Formula, Space group, Functional, Energy by which the lowest direct gap exceeds the band gap with the DD-r2SCANH functional [eV]
La3Zn2Sb3O14, R-3m, DD-r2SCANH with spin-orbit coupling, 0.00
monoclinic KAsH2, No. 11, DD-r2SCANH with spin-orbit coupling, 0.00